Simulation summary

- unsaturated bond on a Ga atom bonded to three N atoms, close to the interface of Si$_3$N$_4$ on the polar faces of GaN, 0.6 Å into the GaN from interface 1, the Ga face, (0001), of GaN against Si3N4, total charge 0, reaction: Ga• + HF → Ga-F + H: LC-ωPBE (remark: one path at one site in one model; the released atom ends up bonded, not free; an end point may not be fully relaxed; the start is hardly a minimum; not checked against measurements) energy of the initial state relative to the neutral dangling bond alone and HF in the gas 0.72 eV
- silicon dangling bond with one oxygen and two silicon neighbors close to the interface of a HfO$_2$/SiO$_2$ bilayer on Si(001) (model 2), 0.5 Å into the Si from interface 1, the upper (001) face of Si against SiO2, total charge 0, reaction: Si• + HF → Si-F + H: RPBE (remark: one path at one site in one model; the released atom ends up bonded, not free; the reactants have a lower arrangement; not checked against measurements) energy of the initial state relative to the neutral dangling bond alone and HF in the gas -0.07 eV
- Ge DB (Ge_2Si back-bonded) near SiO$_2$/relaxed Si$_{0.25}$Ge$_{0.75}$(001), 0.5 Å into the Si0.25Ge0.75 from interface 2, total charge 0, reaction: Ge• + HF → Ge-F + H: r2SCAN meta-GGA (remark: one path at one site in one model; the released atom ends up bonded, not free; not checked against measurements) energy of the initial state relative to the neutral dangling bond alone and HF in the gas -0.15 eV, energy of the transition state relative to the neutral dangling bond alone and HF in the gas 1.06 eV, energy of the final state relative to the neutral dangling bond alone and HF in the gas -0.33 eV
- an As dangling bond (backed by two Ga and one As) near the interface of Al2O3 on As-terminated GaAs(001), 1.2 Å into the GaAs from interface 1, the upper As-terminated (001) face of GaAs against Al2O3, total charge 0, reaction: As• + HF → As-F + H: HISS (remark: one path at one site in one model; the dangling bond's spin starts on another atom; the released atom ends up bonded, not free; an end point may not be fully relaxed; the path dips below its start; not checked against measurements) energy of the initial state relative to the neutral dangling bond alone and HF in the gas -0.32 eV